DFT results

Q: What does PBEsol+DMFT give for the (010) surface plane of Ag$_2$Cr$_2$SiS$_6$ [C2/m, No. 12] (15.4 Å film) (remark: not the ground state)?
A: The computed VBM–CBM gap is 0.71 eV.

Q: What does rev-vdW-DF2 give for the (100) surface plane of RuGeSi [P4/nmm, No. 129] (10.2 Å film) (remark: doubtful: it includes the strain energy of another functional's geometry)?
A: The E$_{surf}$ is 1.39 J m⁻².

Q: What does PET-OMat-S (machine-learned potential) give for Sr5MgIn4 [P4/mmm] (remark: doubtful: it relaxed to a cell whose proportions differ from the given one's by over 8%)?
A: The shear modulus (VRH average) is 18.96 GPa, the VRH Young's modulus is 46.17 GPa, the C$_{11}$ is 43.50 GPa, the C$_{12}$ is 18.00 GPa, the C$_{13}$ is 19.82 GPa and the C$_{33}$ is 43.10 GPa.

Task: estimate the rVV10 result for a neutral Hf vacancy in Hf2TaNbC4 [I4/mmm] (32-atom cell).
Answer: density of states within about 0.4 eV of the Fermi energy 0.285 states/eV per atom

Task: estimate the HSE06+D3 result for MgSn$_2$O$_3$ [Pmmn, No. 59].
Answer: unit-cell parameter a 3.781 Å, lattice constant b 11.38 Å, lattice parameter c 4.828 Å, volumetric mass density 4.950 g/cm³, mean nearest-neighbour (NN) spacing 2.045 Å and mean interlayer spacing ⟨d⟩ 4.828 Å

Task: estimate the DFT-LDA result for a sheet of SnGeSe2 [P21/c] (2 layers).
Answer: ionization potential (IP) 4.85 eV

Q: What does SevenNet-0 (machine-learned potential) give for Ga4Mn3YO12 [Im-3] (remark: not the ground state)?
A: The bulk modulus is 179 GPa.

Q: What does DFT (PBEsol) give for Ga on the Ge site (Ga$_\text{Ge}$) (8-fold site) in La$_2$ScRh$_4$Ge$_3$ [C222, No. 21] (1 in 9)?
A: The substitution energy is 0.35 eV.